Computed values

According to hybrid DFT (HSE06), a single nitrogen atom adsorbed on a suspended GaSe monolayer (remark: the same atoms are lower as another defect; a charge is only barely stable; such values missed their lab check) has a (+/0) defect level above the top of the valence band of 0.08 eV, a (+/0) defect level below the bottom of the conduction band of 2.77 eV and a defect level ε(+1/0) with respect to the vacuum level of -6.23 eV.

At the hybrid DFT (HSE06) level, an Al substitutional on Hf paired with an Al substitutional on Hf in m-hafnium dioxide (most stable configuration of each charge state) (remark: its two charges lie on unlike sites or axes; not checked against measurements) shows a (0/2−) defect level above the top of the valence band of 1.78 eV, a ∂(ε(0/-2) − E_VBM)/∂P of 8 meV/GPa and a ∂(E_CBM − ε(0/-2))/∂P of -7 meV/GPa.

At the G0W0@r²SCAN + r²SCAN relaxation energies level, an interstitial Ta atom in Al₇BN₈ (space group Cm, No. 8) (chemically ordered alloy) (remark: a lower state may be missing; the guest may have taken a host atom's site; spin-orbit coupling matters here, and is left out; less sure for a partly filled d or f shell; an unsure finite-size correction; the host's gap may be too narrow; not converged with the cell's size; not checked against measurements) shows a (5+/3+) defect level above the top of the valence band of 0.90 eV and a (3+/2+) defect level above the top of the valence band of 2.89 eV.

According to r²SCAN with HSE06 band edges, a Fe substitutional on Y in rhombohedral yttrium oxide fluoride (space group R3̄m, No. 166) (remark: less sure for a partly filled d or f shell; the carriers may be the host's own; a charge may not be stable; the host's gap may be too narrow; this method missed its lab check) has a (3+/2+) defect level above the top of the valence band of 0.43 eV, a (3+/2+) defect level below the bottom of the conduction band of 6.21 eV, a (2+/+) defect level above the top of the valence band of 1.00 eV and a (2+/+) defect level below the bottom of the conduction band of 5.64 eV.

According to hybrid DFT (HSE06), an adatom of Pt on free-standing monolayer GaS (remark: such values missed their lab check) has a (0/−) defect level above the top of the valence band of 2.72 eV, a (0/−) defect level below the bottom of the conduction band of 0.52 eV and a defect level ε(0/-1) with respect to the vacuum level of -4.05 eV.

At the HSE06 on r²SCAN geometries level, an isolated La atom dissolved in borosilicate glass (B/Si = 4/15) (averaged over the lowest-energy site in each cell) (remark: not checked against measurements; the glass is a bond-switching model) shows a (3+/+) defect level above the top of the valence band of 3.07 eV and a (+/0) defect level above the top of the valence band of 5.70 eV.

According to DD-r²SCAN, N on the B site in h-boron nitride (spin magnetic moments of 0 and 1 μB in charge states 0 and -1, respectively) (remark: the same atoms are lower as another defect) has a (0/−) defect level above the top of the valence band of 5.69 eV and a (0/−) defect level below the bottom of the conduction band of 1.05 eV.

According to hybrid DFT (HSE06), oxygen interstitial defect in a-In-Ga-O, In/Ga = 1/2 (site whose relaxed q = 0 state is a peroxy group, bonds in Å: first O to Ga 1.95 and In 2.18, second O to In 2.14 and 2.15) (remark: a learned potential made the glass; not checked against measurements, and a related check on crystals missed; a single hole may be bound too weakly; one site in one model; includes a lasting rearrangement of the glass) has a (−/2−) defect level above the top of the valence band of 1.25 eV.

According to r²SCAN+rVV10 + spin-orbit coupling, Ti substituting for Mo adjacent to V_Te in free-standing monolayer 2H-MoTe₂ (remark: such values missed their lab check) has a (0/−) defect level above the top of the valence band of 0.59 eV and a (0/−) defect level below the bottom of the conduction band of 0.45 eV.

According to HSE06 + a hydrogenic model with r²SCAN's band mass, Be on Sb's site in BiSbTe3 (space group P2/m) (an ordered alloy) (remark: an unsure finite-size correction; spin-orbit coupling matters here, and is left out; this method missed its lab check) has a (0/−) defect level above the top of the valence band of 0.00 eV and a (0/−) defect level below the bottom of the conduction band of 0.63 eV.

According to DD-RSH-CAM, a P substitutional on Sb in stibnite (antimony(III) sulfide) (substitutional on Wyckoff letter c (multiplicity 4), sulfur coordination number 6, mean neighbour distance 2.84 Å) (remark: a lower state may be missing; a charge may not be stable) has a (0/2−) defect level above the top of the valence band of 1.56 eV and a (0/2−) defect level below the bottom of the conduction band of 0.25 eV.

At the G0W0@r²SCAN + r²SCAN relaxation energies level, an interstitial Pt atom in hafnium(IV) silicate (space group I4₁/amd, No. 141) (remark: a lower state may be missing; spin-orbit coupling matters here, and is left out; less sure for a partly filled d or f shell; an unsure finite-size correction; a charge may not be stable; the host's gap may be too narrow; not converged with the cell's size; not checked against measurements) shows a (4+/3+) defect level above the top of the valence band of 1.55 eV and a (3+/2+) defect level above the top of the valence band of 1.74 eV.